First-principles data

compound  symmetry  functional  density [g/cm³]  mean distance to the nearest neighbour [Å]  lattice constant a [Å]  lattice constant b [Å]  lattice constant c [Å]  β of the conventional cell [°]
Al2AuS3I  No. 8  DFT-HSE06  4.629  2.318  12.89  3.755  7.127  99.65